Calculated properties

Crystal; Symmetry; System; Functional; Remark; Result
bare (0001)-oriented cobalt surface; -; "surface Co atom (bonded to 9 Co, and to Mo of the adsorbate; 0.2 Å below the adsorbate-free surface's top heavy atom) beside the adsorbed product of the step MoF6 → MoF5* + F*, coverage 1.19 × 10¹⁴ cm⁻²"; r2SCAN+rVV10; the product may have lower forms; "min. Co-Co bond distance 2.26 Å; Co-Co bond length (max) 2.53 Å; r(Co_surf–Mo_ads) 2.39 Å"
hydroxylated (0001) surface of wurtzite ZnO with 5.6 bridging OH groups per nm²; -; "surface Zn atom (bonded to 4 O; 1.2 Å below the adsorbate-free surface's top heavy atom; one of 2 alike) beside the adsorbed product of the step OH* + aniline → NHPh* + H2O, coverage 0.92 × 10¹⁴ cm⁻²"; r2SCAN ΔSCF on r2SCAN+rVV10 geometries; "the slab has an unscreened polarization field; the slab's own field lowers the top's lines by roughly 0.2 eV against the substrate's; its calibration, in a metal, may not carry over; the product may have lower forms"; Zn 2p3/2 binding energy (referenced to the vacuum level of the adsorbate-free surface, calibrated to one measured line) 1024.37 eV
interstitial Sr solute atom in hydrogen-containing amorphous silicon nitride (SiN:H, 20% H); -; Fermi level in the centre of the gap; r2SCAN+rVV10 on r2SCAN geometries; "not checked against measurements; the glass is a bond-switching model; no lower charge was tried; the guest binds to a flaw of the glass in some cells"; thermodynamically stable charge state 0.00 e
extra Mo atom in H-free amorphous silicon oxycarbide with 9% C; -; total charge +1, sample mean over the set of cells; HSE06 on r2SCAN geometries; "not checked against measurements; the glass is a bond-switching model; a lower path may be missing"; migration energy barrier to a distance of 10 Å, referenced to the lowest site 2.26 eV
the gas-phase dissociative ionization e⁻ + n-C4F9 → C2F5 + C2F4⁺ + 2 e⁻; -; parent molecule: nonafluorobutyl radical; ωB97M-V//ωB97X-D3(BJ); not checked against measurements; 0 K thermochemical threshold energy 11.34 eV
ZnF2(110) surface with one added formula unit of ZnF2; -; reaction Zn(CH3)* + F* → ZnF(CH3)(g) at the added Zn atom (originally bonded to 5 F), surface area of 1.65 nm² per cell; ωB97M-V//r2SCAN+rVV10; not checked against measurements; desorption energy of the etching product 1.68 eV
Ru adsorbed on free-standing single-layer h-BN; -; -; r2SCAN+rVV10 + spin-orbit coupling; such values missed their lab check; "(0/+) CTL above the VBM 0.66 eV; CTL (+1/0) w.r.t. vacuum -5.38 eV; (−/0) CTL above the VBM 4.10 eV; CTL (0/-1) w.r.t. vacuum -1.94 eV"
gas-phase dissociative ionization e⁻ + SiMe2(SiH3) → SiMe2 + SiH3⁺ + 2 e⁻; -; -; r2SCAN-D4//ωB97X-D3(BJ); not checked against measurements; 0 K thermochemical threshold energy 10.80 eV
free-standing single layer of 1T-ZrS2 with one Zr atom missing; -; -; HSE06; "one charge is never the lowest in HSE06 (negative U); such values missed their lab check"; "(−/0) CTL above the VBM 2.03 eV; (−/0) CTL below the CBM 0.02 eV; CTL (0/-1) w.r.t. vacuum -5.08 eV; (2−/−) CTL above the VBM 1.25 eV; (2−/−) CTL below the CBM 0.81 eV; CTL (-1/-2) w.r.t. vacuum -5.86 eV"
Pca2₁ Hf0.75Zr0.25O2 with 3.12% Ba on cation sites, compensated by vacancies on 1.56% of O sites; -; zero stress, one Hf23Zr8BaO63 special quasirandom structure (SQS); PBEsol; not checked against measurements; "lattice parameter a 5.256 Å; b 5.028 Å; c-axis lattice parameter 5.076 Å"
pseudomorphic Ag on Nb(110); -; -; r2SCAN+rVV10; this method missed its lab check on wetting; "wetting energy per atom for monolayer 1 (relative to unstrained bulk metal, negative if wetting is favorable) -0.34 eV; energy change per atom on transferring metal from its unstrained bulk to monolayer 2 -0.08 eV; energy change per atom on transferring metal from its unstrained bulk to monolayer 3 0.06 eV; γ(1 ML/substrate) − γ(bare substrate), with μ_metal = E_bulk -0.70 J m-2; mean adatom binding energy in the first ML, gas-phase atom reference (positive = bound) 3.51 eV; energy change per atom on swapping the first monolayer with the substrate's outermost layer 1.15 eV"
4H-silicon carbide; P63mc; N interstitial, M_tot = 0 μ_B at q = +1, M_tot = 1 μ_B at q = 0; DD-r2SCAN; such values missed their lab check; "vertical luminescence energy for conduction-band electron capture, initial defect charge +1 2.02 eV; vertical optical ionization energy, electron to the conduction band, initial charge state 0 2.96 eV; E_em^vert (h⁺ capture, initial q = 0) 0.55 eV; optical ionization energy (vertical) for hole detrapping from charge +1 1.48 eV"
arsenic-doped 2H-WS2 (P63/mmc) at a doping concentration of 2.3×10²¹ cm⁻³ (6.25% of S sites); -; bulk layered structure, periodically repeated neutral impurities, r2SCAN+rVV10 lattice of the pure host, spin-orbit coupling not included; LAK on r2SCAN+rVV10 geometries; not checked against measurements; number of free holes per dopant atom 1
amorphous Si36N22C28H54 (SiCN:H, [H] = 39 at.%); -; reaction Si-N + H2 → Si-H + H-N of one molecule with one Si-N bond, for one typical Si–N bond of length 1.77 Å, Si bound to 1 N and 3 C, departing N bound to 3 Si, Si–N–Si angles of 113° and 119° to this bond; transition-state theory on r2SCAN+rVV10; "not checked against measurements; the glass is a bond-switching model; the highest of 2 saddles; no tunnelling or back reaction"; "pre-exponential factor including the ZPE term at 25 °C (log10 of the value in s⁻¹) 9.2; log10 rate coefficient (s⁻¹, molecule already at the bond, 400 °C) -11.2; decadic logarithm of the rate in s⁻¹, normalised per bond, with the dissolved molecules in equilibrium with 1 bar of gas at 400 °C -13.6; pre-exponential factor including the ZPE term at 400 °C (log10 of the value in s⁻¹) 9.1; log10 rate coefficient (s⁻¹, molecule already at the bond, 900 °C) -2.7; decadic logarithm of the rate in s⁻¹, normalised per bond, with the dissolved molecules in equilibrium with 1 bar of gas at 900 °C -5.0"
wurtzite GaN with Lu on 4.17% of the cation sites; -; stress-free, one quasi-random Ga46Lu2N48 cell, single domain; r2SCAN+rVV10; not checked against measurements; "elastic modulus C11 347 GPa; elastic modulus C12 136 GPa; elastic modulus C13 104 GPa; elastic modulus C33 374 GPa; elastic modulus C44 92 GPa"
gas-phase reaction InCp + NH3 → In(NH2) + CpH; -; -; transition-state theory on CCSD(T)//PBE0-D3(BJ); "not checked against measurements; the saddle lies below the separated products; the barrier from the reactants' complex may be much higher"; "log10 of the pseudo-first-order rate constant in s⁻¹ at 100 Pa of co-reactant and 200 °C -9.6; log10 of the pseudo-first-order rate constant in s⁻¹ at 100 Pa of co-reactant and 300 °C -7.4; log10 of the pseudo-first-order rate constant in s⁻¹ at 100 Pa of co-reactant and 400 °C -5.8"
hafnia; Pca21; H interstitial, M_tot = 0 μ_B at q = +1, M_tot = 1 μ_B at q = 0; HISS; "one charge is never the lowest (negative U); from an extrapolated curve; such values missed their lab check"; "ΔE_rel at q = 0, initial geometry q = +1 1.43 eV; S (q = 0, from the q = +1 geometry) 32"
SiBrI* → SiI* + Br* on the Si/Ti-terminated C54-TiSi2(131) surface (lattice parameters a < b < c); -; -; harmonic transition-state theory on rev-vdW-DF2; "this method missed its lab check on barriers; the surface itself rearranges; a lower minimum than the products' lies just after the saddle; the barrier may be far too high, as the path may not begin at the reactant's lowest pose; the saddle is mainly another motion than the bond's breaking"; log10 of the backward rate constant in site⁻¹ s⁻¹ at 300 °C and unit coverages 6.1
Zn/Hf co-substituted wurtzite GaN with cation-site fractions of 8.33% Zn and 8.33% Hf; -; zero stress, one Ga40Zn4Hf4N48 special quasirandom structure (SQS); PBEsol; the same calculation in r2SCAN+rVV10 missed its lab check; "ε_∞,⊥ 6.18; high-frequency relative permittivity ε_∞ along c 6.45"
substitutional F at the O site in a-InGaZnO with In:Ga:Zn = 4:1:1; -; on a threefold-coordinated O site with In neighbors at 2.08, 2.12 and 2.13 Å in the pristine host; r2SCAN; "a learned potential made the glass; not checked against measurements; one site in one model; the ion has left its site, so it's more like an interstitial near a neutral vacancy; in a larger cell the conduction band may take its electrons; includes a lasting rearrangement of the glass"; (−/+) CTL below the CBM -0.91 eV
solid Zr(C13H21)(Me)3 (C13H21 has SMILES CC(C)(C)c1cc[c-](C(C)(C)C)c1); -; hypothetical molecular crystal built by substitution into the Hf analogue's structure, P21/c, 4 f.u. per primitive cell; rev-vdW-DF2; "this method missed its lab check on differences between like compounds; this functional's sublimation energies depend on the pseudopotentials"; "static energy of sublimation ΔE_sub, phonons and molecular vibrations excluded 101.6 kJ mol⁻¹; heat of sublimation at 298 K (approximated as static energy − 2RT) 96.7 kJ mol⁻¹; negative of the intermolecular contribution to the lattice energy (−U_inter) 107.3 kJ mol⁻¹; ΔE_intra (crystal conformation → relaxed gas-phase conformation) -5.7 kJ mol⁻¹"
a-In–Ga–Zn–O with cation ratio In:Ga:Zn = 1:1:4; -; "Zn atom (bonded to 4 O; 3.16 Å from the defect) at interstitial H (charge +1; as a hydroxyl; nearest metals Zn at 2.3 Å, Ga at 2.4 Å, Ga at 2.7 Å, Zn at 2.8 Å and Zn at 3.2 Å)"; r2SCAN; "such values missed their lab check; a learned potential made the glass; includes a lasting rearrangement of the glass"; "nuclear quadrupole coupling constant C_Q of ⁶⁷Zn 22.5 MHz; η (EFG) 0.89"
a-In–Ga–Zn–O with cation ratio In:Ga:Zn = 5:1:6; -; O atom (bonded to 4 In at 2.13 to 2.56 Å), defect-free, melt-quenched sample 1; r2SCAN; "such values missed their lab check; a learned potential made the glass"; "C_Q(¹⁷O) 4.19 MHz; η (EFG) 0.13"
TiO2:Y (rutile, 2 Y_Ti + 1 V_O in 16 f.u.); -; most stable configuration found, fully relaxed cell, P1 symmetry, parent rutile axes a ≤ b, monodomain response at 0 K and fixed strain; LDA; "the same calculation in r2SCAN+rVV10 missed its lab check; the rutile cell is partly reconstructed; the rutile cell can't hold a distortion that may lower it; the cell is polar, so this may be a frozen ferroelectric's response; undoped rutile TiO2 comes out much too soft"; "smallest eigenvalue of the static dielectric tensor 35.3; middle eigenvalue of ε_static 72.5; ε_static (largest eigenvalue) 176"